First-principles data

Compound & Symmetry & Case & Theory & Remark & Result \\
\hline
Sr4Zn3Ga & Pmm2 & - & HISS & - & density of states within about 0.2 eV of the Fermi level 0.607 states/eV per atom \\
tetragonal MgSe2Zn & P4/mmm, tetragonal & - & DFT (r2SCAN) & - & density of states within about 0.2 eV of the Fermi level 0.238 states/eV per atom; mean Fermi velocity 2.750 10⁵ m/s \\
YZnAl & P63/mmc & -3.6% biaxial strain in the (0001) plane & DFT (r2SCAN) & doubtful: the average over energy may be far from the value at the Fermi level itself, and can even change the other way & density of states within about 0.2 eV of the Fermi level 0.534 states/eV per atom \\
tetragonal AgAl4Co2Ru & I4/mmm, tetragonal & - & DFT-PBEsol & - & density of states within about 0.2 eV of the Fermi level 0.411 states/eV per atom; shear modulus (Hill average) 94.54 GPa; Young's modulus (Hill average) 241.1 GPa; elastic constant C11 301.9 GPa; elastic constant C12 105.3 GPa; elastic constant C13 142.2 GPa \\
hexagonal AuBiCa & P63mc, hexagonal & - & LAK & - & density of states within about 0.2 eV of the Fermi level 0.186 states/eV per atom \\
orthorhombic BaRh2Sn & Pmmn, orthorhombic & - & OFR2 & - & density of states within about 0.2 eV of the Fermi level 0.746 states/eV per atom \\
tetragonal Cu2MgY2 & P4/mbm, tetragonal & - & r2SCAN+D3(BJ) & - & density of states within about 0.2 eV of the Fermi level 0.977 states/eV per atom \\
BaMgNi5P2 & P4/mmm & -0.5% uniaxial strain along [110] & DFT (LDA) & - & density of states within about 0.2 eV of the Fermi level 0.669 states/eV per atom \\
tetragonal NbPt5Zn2 & I4/mmm, tetragonal & -3% biaxial strain in the (001) plane & DFT-PBEsol & - & density of states within about 0.2 eV of the Fermi level 0.353 states/eV per atom; energy relative to the unstrained cell 27.06 meV/atom; mean in-plane stress, positive in tension -10.84 GPa \\
AlB2-type zirconium diboride & - & -1% uniaxial strain along [1-100] & HSEsol & - & density of states within about 0.2 eV of the Fermi level 0.080 states/eV per atom; energy relative to the unstrained cell 1.908 meV/atom; uniaxial stress, positive in tension -6.150 GPa \\
hexagonal NbSe (niobium monoselenide) & P-6m2, hexagonal & - & LDA (VWN) & - & density of states within about 0.2 eV of the Fermi level 0.705 states/eV per atom; mean Fermi velocity 4.921 10⁵ m/s \\
orthorhombic CoIrNb2 & Pmn21, orthorhombic & -4.5% biaxial strain in the (010) plane & MS-B86bl & - & density of states within about 0.2 eV of the Fermi level 0.655 states/eV per atom \\
orthorhombic Al3Ca2Ga5 & Amm2, orthorhombic & +2% biaxial strain in the (010) plane & optPBE-vdW & - & density of states within about 0.2 eV of the Fermi level 0.241 states/eV per atom; mean in-plane stress, positive in tension 1.964 GPa \\
hexagonal NbS2 (niobium disulfide) & P-6m2, hexagonal & - & DFT (LDA) & - & density of states within about 0.2 eV of the Fermi level 0.901 states/eV per atom; mean Fermi velocity 2.362 10⁵ m/s \\
tetragonal Cd2CuV & P4/mmm, tetragonal & on the lattice of VCuGa2 & PBEsol+SOC & - & density of states within about 0.2 eV of the Fermi level 0.808 states/eV per atom; largest spin moment on one atom 0.844 μB; largest orbital moment on one atom, in size 0.015 μB \\
tetragonal FeNiPd6 & P4/mmm, tetragonal & - & optB86b-vdW & - & density of states within about 0.2 eV of the Fermi level 1.282 states/eV per atom; spin polarisation near the Fermi level -46.14 %; largest spin moment on one atom 3.188 μB \\